DFT results

We ran r2SCAN on lanarkite-type dilead molybdate and found that its electronic contribution to the dielectric constant from r2SCAN is 4.39. We ran PBEsol on ScNi2Al (Fm-3m) and found that its D_calc is 5.88 g/cm^3, its ΔE vs. competing phases is -6 meV/atom and its density of states at the Fermi level is 0.56 per eV per atom. When Al-site Hg in orthorhombic ordered GaAl2O5 (Pnnm) is calculated with the study of a defect in DD-RSH-CAM (in r2SCAN's lattice), the donor ionisation energy E_C − E_D calculated with DD-RSH-CAM is 5.73 eV, the defect acceptor ionization energy E_A − E_V from DD-RSH-CAM is 3.40 eV and the min(E_T − E_V, E_C − E_T) for the deepest defect level in DD-RSH-CAM is 3.40 eV. We ran r2SCAN on orthorhombic Pt5Mn (Cmmm) (remark: the magnetic order is undecided) and found that its maximum atomic magnetic moment μ_max is 4.08 μ_B, its magnetisation μ_0M is 0.00 T, its Fermi-level spin polarization magnitude is 0.00 % and its energy of the lowest non-ferromagnetic order relative to the ferromagnetic state is -5 meV per magnetic atom. We ran G₀W₀@r2SCAN (with r2SCAN's spin-orbit coupling added) on luzonite-type In0.25Ga0.75As and found that its computed min. direct gap (G0W0, incl. SOC) is 0.93 eV and its computed difference between the direct and fundamental band gaps (G0W0+SOC) is 0.00 eV. We ran PBEsol on orthorhombic HgY4S2 (Cmcm) and found that its D_calc is 6.17 g/cm^3, its ΔE vs. competing phases is 0 meV/atom and its density of states at the Fermi level is 0.72 per eV per atom. We ran r2SCAN on C40 tantalum digermanide and found that its bulk modulus B is 163 GPa. We ran the study of a defect (r2SCAN+rVV10, against HSE06's band edges) on an interstitial C atom in rhombohedral ordered Sn0.125Ge0.875Te (R3m) and found that its defect formation energy (DFE) with E_F at the center of the band gap, under defect-favoring growth conditions is 2.66 eV and its interstitial formation energy at mid-gap (elemental reference) is 2.66 eV.